* Cd3BeS4 in I-42m, (102) surface: r2SCAN+rVV10 electron affinity χ from a semilocal functional 4.26 eV, VBM depth below vacuum (semi-local functional) 6.40 eV
* Rb3NaW2O8 in P-3m1, (01-11) surface: r2SCAN+rVV10 (remark: about 1.7 eV more on a face of like energy) electron affinity χ from a semilocal functional -0.11 eV, VBM depth below vacuum (semi-local functional) 5.48 eV
* BaNi2(AsO4)2 in R-3, No. 148, (0001) face: r2SCAN+U+rVV10 electron affinity χ from a semilocal functional 1.45 eV, VBM depth below vacuum (semi-local functional) 5.20 eV
* BeB2C2 in Pmmn, No. 59, (010) face: r2SCAN electron affinity χ from a semilocal functional 3.23 eV, VBM depth below vacuum (semi-local functional) 3.64 eV
* Ag3TaSe2S2 in C2, No. 5, (100) face: r2SCAN+rVV10 electron affinity χ from a semilocal functional 4.85 eV, VBM depth below vacuum (semi-local functional) 6.01 eV
* NdOSe in Cmce, No. 64, (100) face: r2SCAN+rVV10 (remark: about 0.9 eV less on a face of like energy; 4f levels left out) electron affinity χ from a semilocal functional 4.05 eV, VBM depth below vacuum (semi-local functional) 4.79 eV
* tetradymite (Bi2Te2S) in R-3m, No. 166, (0001) face: r2SCAN+rVV10 electron affinity χ from a semilocal functional 4.63 eV, VBM depth below vacuum (semi-local functional) 5.24 eV
* perovskite SrBiO3, (100) face: r2SCAN+rVV10 (remark: about 0.8 eV more on a face of like energy) electron affinity χ from a semilocal functional 3.68 eV, VBM depth below vacuum (semi-local functional) 4.39 eV